| formula | symmetry | lab value | functional | result |
|---|---|---|---|---|
| Fe3Co | P4/mmm | Fe3Co (phase not stated): saturation moment per atom = 2.5 μB (approximate peak value of Fe-Co alloys near this composition) | GGA-PBE | net magnetic moment μ 2.32 μB per atom |
| calcium cadmium phosphide Ca2CdP2 | Cmc2_1 | - | a calculation of effective masses (r²SCAN on HSE06's structure, without spin-orbit coupling) | smallest principal effective mass of holes 0.24 m_0; largest principal effective mass of holes 1.59 m_0; hole DOS mass 0.64 m_0; splitting between the top two valence bands at the VBM 0.16 eV; closest approach in energy of the top valence band to the next lower band around the VBM 0.10 eV |
| YScSeS | P3m1 | - | GGA-PBE | incompressibility 85 GPa |
| Bi2Al4O9 | Pbam | - | r²SCAN | ΔHf -2.66 eV atom⁻¹ |
| rubidium bismuth oxide Rb3BiO4 | P2/c | - | HSE | computed VBM–CBM gap 2.35 eV |
| YBO3 | Cmcm | - | r²SCAN | net magnetic moment μ 0.00 μB per atom |
| sodium uranium oxide NaU3O8 | R-3 | - | r²SCAN+U | net magnetic moment μ 0.25 μB per atom |
| Zr-Ta-Nb-Co compound ZrTaNb2Co2 | Fmm2 | - | r²SCAN | shear modulus μ 48 GPa; E-modulus 132 GPa |